Calculated properties

r2SCAN+rVV10 gives GaCdSbTe in R3m, #160 a shear modulus μ of 23 GPa and an E-modulus of 59 GPa.
r2SCAN+U gives VCu₃O₆ in Cmc2₁, #36 a bulk elastic modulus of 59 GPa.
the Bethe-Salpeter equation (on r2SCAN's bands) predicts that hexagonal GaYO₃ in P6₃cm, #185 has a lowest singlet exciton binding energy from the Bethe–Salpeter equation of 0.342 eV, a splitting between the lowest singlet and the lowest bright exciton of 128 meV, an E(first non-dark singlet) − E(S1) of 128 meV, a first bright exciton's total oscillator strength of 0.48 per nm³, an oscillator strength f of the lowest-energy bright exciton, maximized over light polarization of 1.4 per nm³ and an exciton singlet–triplet splitting of 68.1 meV.
DFT (r2SCAN) predicts that a (311)-oriented surface of HfCa₆O₈ in Fm-3m, #225 has a surface formation energy of 1.45 J/m2.
r2SCAN+rVV10 gives K2Ca2Si2O7 in C2/m a shear modulus μ of 36 GPa and an E-modulus of 95 GPa.
r2SCAN+rVV10 gives Ni2In9 in P6/mmm a shear modulus μ of 32 GPa and an E-modulus of 80 GPa.
DFT (r2SCAN) gives Cd5OS4 in I-4 a clamped-ion permittivity ε∞ computed with the r2SCAN functional of 5.73.
optB86b-vdW gives Sn₂La₄I₃ in P-3m1, #164 an energy barrier for interlayer sliding of 1.40 meV Å⁻² and an interlayer slip barrier (harder-to-shear interface if there are two) of 1.40 meV Å⁻².